DFT results

1. In-Ga-Zn oxide (amorphous, 3:1:1 metal atomic ratio), O atom (bonded to 4 In; 3.13 Å from the defect) at an O vacancy (charge +2; the missing O was bonded to 2 In, 1 Ga and 1 Zn; nearest metals Zn at 2.3 Å, In at 2.5 Å, In at 2.7 Å, Ga at 2.9 Å and In at 3.1 Å): LAK on r2SCAN geometries (remark: such values missed their lab check; a learned potential made the glass) NQCC C_Q for ¹⁷O 1.84 MHz
2. amorphous In-Ga oxide (In:Ga = 1:2), O atom (bonded to 3 Ga; 3.96 Å from the defect) at interstitial H (charge -1; as a hydroxyl; nearest metals Ga at 2.4 Å, Ga at 2.4 Å, Ga at 2.5 Å, Ga at 2.7 Å and In at 2.9 Å): LAK on r2SCAN geometries (remark: such values missed their lab check; a learned potential made the glass; metals trap two of the electrons, and in HSE06 such forms are almost never as stable as charge +1; includes a lasting rearrangement of the glass) NQCC C_Q for ¹⁷O 6.08 MHz
3. amorphous In-Zn oxide (In:Zn = 1:1), O atom (bonded to 1 In and 3 Zn; 2.95 Å from the defect) at an O vacancy holding one H (charge -1; as H on metal; the missing O was bonded to 1 In and 2 Zn; nearest metals Zn at 1.7 Å, Zn at 1.9 Å, In at 2.1 Å, Zn at 3.3 Å and Zn at 3.5 Å): LAK on r2SCAN geometries (remark: such values missed their lab check; a learned potential made the glass; it may ionize in a larger cell; metals trap two of the electrons, and in HSE06 such forms are almost never as stable as charge +1) NQCC C_Q for ¹⁷O -2.04 MHz
4. amorphous In-Ga oxide (In:Ga = 3:1), O atom (bonded to 3 In at 2.03 to 2.08 Å), defect-free, quenched sample 8: LAK on r2SCAN geometries (remark: such values missed their lab check; a learned potential made the glass) NQCC C_Q for ¹⁷O 5.90 MHz
5. a-GaZnO (Ga:Zn = 2:1), O atom (bonded to 2 Ga and 1 Zn; 2.77 Å from the defect) at interstitial H (charge -1; as a hydroxyl; nearest metals Zn at 2.3 Å, Ga at 2.4 Å, Zn at 2.9 Å, Ga at 2.9 Å and Ga at 3.1 Å): r²SCAN (remark: such values missed their lab check; a learned potential made the glass; metals trap two of the electrons; includes a lasting rearrangement of the glass) NQCC C_Q for ¹⁷O 5.06 MHz, η<sub>Q</sub> 0.77
6. In-Ga-Zn oxide (amorphous, 3:1:2 metal atomic ratio), O atom (bonded to 1 In, 1 Ga and 1 Zn; to 1 In, 1 Ga and 2 Zn without the defect; 2.85 Å from the defect) at an O vacancy holding one H (charge -1; as H on metal; the missing O was bonded to 1 In and 2 Zn; nearest metals Zn at 1.8 Å, Zn at 2.0 Å, In at 2.1 Å, In at 3.3 Å and Ga at 3.4 Å): LAK on r2SCAN geometries (remark: such values missed their lab check; a learned potential made the glass; it may ionize in a larger cell; metals trap two of the electrons, and in HSE06 such forms are almost never as stable as charge +1) NQCC C_Q for ¹⁷O 3.90 MHz
7. amorphous Ga-Zn oxide (Ga:Zn = 1:5), O atom (bonded to 4 Zn; 3.81 Å from the defect) at an O vacancy with one H 2.3 Å away (charge -1; as H on metal; the missing O was bonded to 1 Ga and 3 Zn; the metals nearest to the vacant site are Zn at 1.3 Å, Ga at 1.5 Å, Zn at 2.0 Å, Zn at 2.4 Å and Zn at 3.5 Å): LAK on r2SCAN geometries (remark: such values missed their lab check; a learned potential made the glass; metals trap two of the electrons, and in HSE06 such forms are almost never as stable as charge +1) NQCC C_Q for ¹⁷O -2.12 MHz
8. non-crystalline In<sub>2</sub>O<sub>3</sub>, O atom (bonded to 4 In; 3.91 Å from the defect) at interstitial H (charge +1; as a hydroxyl; nearest metals In at 2.4 Å, In at 2.4 Å, In at 2.5 Å, In at 2.7 Å and In at 3.5 Å): r²SCAN (remark: such values missed their lab check; a learned potential made the glass; the structure isn't a minimum in HSE06) NQCC C_Q for ¹⁷O -1.47 MHz, η<sub>Q</sub> 0.84
9. a-InGaO (In:Ga = 1:5), O atom (bonded to 3 Ga; 3.29 Å from the defect) at interstitial H (charge -1; as H on metal; nearest metals Ga at 1.5 Å, In at 2.5 Å, Ga at 2.8 Å, Ga at 2.9 Å and Ga at 3.2 Å): r²SCAN (remark: such values missed their lab check; a learned potential made the glass; usually not the lowest form at this charge) NQCC C_Q for ¹⁷O 4.49 MHz, η<sub>Q</sub> 0.14
10. amorphous In-Ga-Zn oxide (In:Ga:Zn = 1:1:4), O atom (bonded to 1 Ga and 2 Zn; 2.54 Å from the defect) at an O vacancy with one H 3.6 Å away (charge -1; as H on metal; the missing O was bonded to 2 In and 2 Zn; the metals nearest to the vacant site are In at 1.8 Å, In at 2.1 Å, Zn at 2.3 Å, Zn at 2.4 Å and In at 3.5 Å): r²SCAN (remark: such values missed their lab check; a learned potential made the glass; it may ionize in a larger cell; metals trap two of the electrons, and in HSE06 such forms are almost never as stable as charge +1) NQCC C_Q for ¹⁷O 4.85 MHz, η<sub>Q</sub> 0.09
11. a-GaZnO (Ga:Zn = 5:1), O atom (bonded to 3 Ga; 3.37 Å from the defect) at an O vacancy (charge 0; the missing O was bonded to 3 Ga; nearest metals Ga at 1.4 Å, Ga at 1.6 Å, Ga at 2.6 Å, Ga at 3.3 Å and Ga at 3.3 Å): r²SCAN (remark: such values missed their lab check; a learned potential made the glass; includes a lasting rearrangement of the glass) NQCC C_Q for ¹⁷O 6.60 MHz, η<sub>Q</sub> 0.28
12. melt-quenched amorphous InGaZnO<sub>4</sub> (quench rate 3 K/ps), O atom (bonded to 2 Ga and 2 Zn; 2.75 Å from the defect) at an O vacancy (charge +2; the missing O was bonded to 1 Ga and 2 Zn; nearest metals Zn at 2.1 Å, Ga at 2.1 Å, Zn at 2.9 Å, In at 2.9 Å and Ga at 3.1 Å): HSE06 on r2SCAN geometries (remark: such values missed their lab check; a learned potential made the glass; includes a lasting rearrangement of the glass) NQCC C_Q for ¹⁷O -2.71 MHz